Computed values

[DFT (r2SCAN)] CaSiP2 in P41212: shear modulus = 38 GPa, modulus of elasticity = 95 GPa
[r2SCAN+rVV10] RbRu2S2 in I4/mmm: shear modulus = 45 GPa, modulus of elasticity = 112 GPa
[r2SCAN+U] FeCrO3 in R-3: shear modulus = 103 GPa, modulus of elasticity = 267 GPa
[DFT (r2SCAN)] Ca3InP3 in Pnma: shear modulus = 33 GPa, modulus of elasticity = 82 GPa
[DFT (r2SCAN)] Ti5Al2Sn in I4/mmm: shear modulus = 70 GPa, modulus of elasticity = 174 GPa
[DFT (r2SCAN)] Au2AsP2 in C2/m: shear modulus = 34 GPa, modulus of elasticity = 90 GPa
[DFT (r2SCAN)] BiScO4 in I41md: shear modulus = 75 GPa, modulus of elasticity = 196 GPa
[DFT (r2SCAN)] Y3GaO6 in Ia-3: shear modulus = 55 GPa, modulus of elasticity = 146 GPa
[DFT (r2SCAN)] ReSi in P4/nmm: shear modulus = 181 GPa, modulus of elasticity = 448 GPa
[DFT (r2SCAN)] B2 TiZn: shear modulus = 60 GPa, modulus of elasticity = 155 GPa
[DFT (r2SCAN)] IrBe4Cd3Sn8P16 in I-4: shear modulus = 39 GPa, modulus of elasticity = 100 GPa
[r2SCAN+rVV10] Ti2AsPo2 in R-3m: shear modulus = 24 GPa, modulus of elasticity = 60 GPa
[DFT (r2SCAN)] MgNb3Ru4 in Im-3m: shear modulus = 100 GPa, modulus of elasticity = 262 GPa
[r2SCAN+rVV10] Cd3BeTe4 in I-42m: shear modulus = 18 GPa, modulus of elasticity = 48 GPa
[r2SCAN+rVV10] Sc3GaN2 in P63/mmc: shear modulus = 103 GPa, modulus of elasticity = 248 GPa
[DFT (r2SCAN)] Sr2NiGa in Amm2: shear modulus = 13 GPa, modulus of elasticity = 35 GPa
[DFT (r2SCAN)] GdTiSbO6 in Pna21: shear modulus = 97 GPa, modulus of elasticity = 248 GPa
[DFT (r2SCAN)] Nb2CAs MAX phase in P63/mmc: shear modulus = 131 GPa, modulus of elasticity = 327 GPa
[DFT (r2SCAN)] B2 LuIr: shear modulus = 43 GPa, modulus of elasticity = 119 GPa
[DFT (r2SCAN)] Ca3Mo2O7 in Cmc21: shear modulus = 67 GPa, modulus of elasticity = 177 GPa
[DFT (r2SCAN)] Sc2Mg2C in R-3m: shear modulus = 36 GPa, modulus of elasticity = 90 GPa
[DFT (r2SCAN)] YNiGa4 in Cmcm: shear modulus = 53 GPa, modulus of elasticity = 134 GPa
[DFT (r2SCAN)] NaGdS2 in R-3m: shear modulus = 32 GPa, modulus of elasticity = 78 GPa
[DFT (r2SCAN)] Ti3GeO in Cmcm: shear modulus = 86 GPa, modulus of elasticity = 223 GPa